Calculated properties

We ran DFT-PBEsol on chemical (antisite) disorder in Ru2Al3 in I4/mmm (chemical long-range order 0.50 (1 ordered, 0 random), spin-polarized from a ferromagnetic start) (remark: a cell changed shape, which a film might not allow; relaxed without spin) and found that its typical Ru–Ru nearest-neighbor distance is 2.73 Å, its typical d_NN(Ru→Al) is 2.50 Å and its typical Al–Al nearest-neighbor distance is 2.64 Å.